Calculated properties

Calculations on rhodium substituting for yttrium in YAG (Y₃Al₅O₁₂) (#230) with r2SCAN with HSE06 band edges (remark: less sure for a partly filled d or f shell; the host's gap may be too narrow) yield a transition level ε(+/2+) measured from the VBM of 0.92 eV, a transition level ε(+/2+) measured down from the CBM of 5.33 eV, a transition level ε(0/+) measured from the VBM of 2.04 eV, a transition level ε(0/+) measured down from the CBM of 4.21 eV, a transition level ε(-/0) measured from the VBM of 3.07 eV and a transition level ε(-/0) measured down from the CBM of 3.18 eV.
With r2SCAN+rVV10, we obtain for one Kr atom in amorphous phase of Y₂Si₂O₇ (static geometry at the minimum-energy site of one simulation cell, centre 2.43 Å from the closest atom of the guest-free glass, closest contact Kr···O = 2.86 Å) (remark: a learned potential made the glass; bonds of the glass change) a rigid-host harmonic ω_max of the guest of 160 cm^-1, a 2nd highest guest harmonic frequency in the frozen-host approximation of 110 cm^-1 and a 3rd highest harmonic normal-mode frequency of the gas species with the glass network fixed of 100 cm^-1.
With r²SCAN, we obtain for iridium substituting for zirconium in m-ZrO₂ (total magnetization (μB): 1 for q = 0, 0 for q = -1) (remark: such values missed their lab check) an emission linewidth at 0 K for electron capture by the 0 charge state of 0.48 eV.
With r2SCAN+rVV10, we obtain for a 3-atom Ir cluster on fluorinated α-Al2O3(0001), with 15.3 bridging F per nm² (lowest flat-lying form) a shortest intracluster Ir–Ir distance of 2.34 Å, a distance to the nearest surface F atom of 3.45 Å, a net atomic charge summed over the cluster, Bader method of 0.07 e, a cluster-projected net spin moment, Hirshfeld scheme of 3.0 μB and an adhesion energy of the cluster to the support, without cluster relaxation energy (positive = attractive) of 0.39 eV.
With HSE06 on r2SCAN geometries, we obtain for a Zn atom (bonded to 4 O; 3.76 Å from the defect) at an O vacancy with one H 2.6 Å away (charge -1; as H on metal; the missing O was bonded to 1 Ga and 2 Zn; the metals nearest to the vacant site are Zn at 1.4 Å, Zn at 1.5 Å, Zn at 1.8 Å, Ga at 2.5 Å and Zn at 2.9 Å) in a-GaZnO (Ga:Zn = 1:5) (remark: such values missed their lab check; a learned potential made the glass; it may ionize in a larger cell; metals trap two of the electrons, and in HSE06 such forms are almost never as stable as charge +1) a zinc-67 quadrupolar coupling C_Q of 13.4 MHz.
With rev-vdW-DF2, we obtain for the band of the C-C stretch of CH3 bonded to C (mixed with the C-C stretch of C bonded to three C and Ru; the lower in wavenumber of 2 such; one mode per cell) at the reacting site after the step Ru(dmbd)(CO)3 → Ru(dmbd)(CO)2* + CO* (dmbd = 2,3-dimethylbutadiene) on Al(111) with no preadsorbed species (supercell cross-section 1.1 nm²) (remark: such values missed their lab check in r2SCAN+rVV10; the product may have lower forms) a harmonic frequency of 718 cm^-1.
Calculations on H_i point defect near the interface of a-HfO₂ on a-In₂O₃ (amorphous HfO₂ layer, 2.1 Å away from interface 1, bonded to 1 oxygen when the charge is +1, and to 2 hafnium and 1 indium when it is -1) with TASK (remark: one site in one model; shallow levels aren't counted) yield a stable defect charge from VBM to CBM of amorphous In₂O₃ of 1 e.
With r²SCAN, we obtain for a substrate-free layer, 3.05 nm thick, parallel to the (112) plane of Al₃Hf (#139) (D022 structure, 13 atomic planes, 300 K, transport direction [111̄]) (remark: not checked against measurements) a width-normalised ballistic conductance for a chemical potential shift of -0.2 eV of 15.0 G₀/nm, a width-normalised ballistic conductance for a chemical potential shift of -0.1 eV of 13.6 G₀/nm, a width-normalised ballistic conductance for a chemical potential shift of +0.1 eV of 12.9 G₀/nm and a width-normalised ballistic conductance for a chemical potential shift of +0.2 eV of 11.7 G₀/nm.
With r2SCAN+rVV10 + harmonic transition-state theory on rescaled r2SCAN geometries and vibrations, we obtain for iodine interstitial migration in RhSi (#62) (parallel to [010], the direction of highest diffusivity, in I2 gas at 1 bar, treated as a dilute solid solution with no compound phases, at equilibrium I replaces one Si and pushes it off its site) (remark: not checked against measurements; the lowest interstitial has a host atom off its site, which may take a high barrier to reach; the small cell strains the interstitial, raising its energy; the small cell strains the saddle, raising its energy; one saddle of the network is mostly a move of host atoms, with an assumed prefactor; a lower path may have been missed) a log₁₀ of the permeability Φ (atoms m⁻¹ s⁻¹) at 100 °C of -101.8, a log₁₀ of the permeability Φ (atoms m⁻¹ s⁻¹) at 400 °C of -49.0 and a log₁₀ of the permeability Φ (atoms m⁻¹ s⁻¹) at 800 °C of -24.4.
With r2SCAN+rVV10, we obtain for a loss peak (mostly the O-H stretch of OH bonded to Ga) in the infrared difference spectrum (after less before, reacting groups only, field normal to the surface, 20 cm-1 line width) of the step O-H* + O-SiH3* → (O)2SiH2* + H2 (earlier: SiH3(NiPr2) binds at O-H and loses NiPr2 as HNiPr2) on amorphous InGaZnO4 with 6.9 OH per nm² (1.2 nm² cell) (remark: not checked against measurements; one small patch, and a learned potential made the glass; the product may have lower forms) an IR band strength lost per cell, taken as that of one line with the same peak amplitude of 4.7 km/mol.
Calculations on a threefold-coordinated Ge with a dangling bond, bonded to two Ge and one Si, near the interface of SiO₂ on strain-relaxed Si₀.₂₅Ge₀.₇₅(001) (0.5 Å into the Si0.25Ge0.75 from interface 2, total charge 0, reaction: Ge• + HCl → Ge-Cl + H) with r2SCAN+rVV10 (remark: one path at one site in one model; not checked against measurements) yield an E(separated products) − E(separated reactants) of 0.93 eV.
Calculations on intact adsorbed Mo(CO)6 on bare (111)-oriented platinum surface (adsorbate coverage of 0.94 per nm²) with r2SCAN on r2SCAN+rVV10 geometries (remark: at best metastable, as a reacted form is lower) yield an electron work function (EWF) with adsorbate of 5.72 eV.
With r2SCAN+rVV10, we obtain for the reaction La-O + H2 → La-H + H-O of one molecule with one La-O bond in amorphous phase of La₂O₃ (at one 2.39 Å bond selected for low transition-state and product energies, attacked La coordinated by 6 O, leaving O by 3 La, La–O–La angles of 105° and 106° to the breaking bond) (remark: a learned potential made the glass; the attacked bond doesn't fully break) a ZPE correction to the barrier measured from the separated reactants (free gas and empty glass) of 0.10 eV.
Calculations on a Ga atom (bonded to 4 O; 3.58 Å from the defect) at an O vacancy with one H 4.3 Å away (charge +1; as H on metal; the missing O was bonded to 1 In and 2 Ga; the metals nearest to the vacant site are Ga at 1.9 Å, In at 2.0 Å, Ga at 2.3 Å, In at 2.9 Å and Ga at 3.5 Å) in amorphous In-Ga oxide (In:Ga = 1:2) with r²SCAN (remark: such values missed their lab check; a learned potential made the glass) yield a quadrupole interaction constant C_Q of the ⁷¹Ga nucleus of -19.8 MHz and an EFG asymmetry parameter η of 0.69.
Calculations on the (112) slab of tetragonal WSi₂ with one Zr atom substituted at the W site 3.1 Å below its Si-terminated surface with rev-vdW-DF2 yield a z(Zr) − z(top atoms of clean surface) of -2.94 Å, an off-centre displacement of the zirconium atom of 0.20 Å, a minimum Zr–Si interatomic distance of 2.69 Å, a minimum Zr–W interatomic distance of 3.09 Å, a QTAIM charge of Zr of 1.20 e and a Δr_max (host atoms) of 0.75 Å.
With harmonic transition-state theory on RPBE//rev-vdW-DF2, we obtain for the reaction Si2H6* → 2 SiH3* on Si-terminated IrSi(011) (axes b < a < c) precovered with 5.1 F per nm² (cell cross-section 1.57 nm^2) (remark: an adsorbed state may be short-lived; it may split as it lands; only an estimate, as no saddle converged; further bonds break past the saddle; the reactant is unbound in this method, so this means little) a log₁₀ of the forward rate constant kf (s⁻¹) at 200 °C of 7.5, a log₁₀ of the forward rate constant kf (s⁻¹) at 300 °C of 8.4 and a log₁₀ of the forward rate constant kf (s⁻¹) at 400 °C of 9.1.